Simulation summary

We ran r²SCAN on CdSiN2 (Pna21) and found that its electronic permittivity by r2SCAN is 5.25.

We ran r²SCAN on wurtzite ZnO (P63mc) and found that its electronic permittivity by r2SCAN is 4.39. When it is measured, the electronic permittivity is 3.75 (wurtzite).

When B-Ta2O5 is calculated with r²SCAN, the electronic permittivity by r2SCAN is 5.13. Measurements on Ta2O5 (phase not stated) find an electronic permittivity of 4.84 (from refractive index squared).

We ran r²SCAN on Ga4BN5 (P-4m2) and found that its electronic permittivity by r2SCAN is 4.83.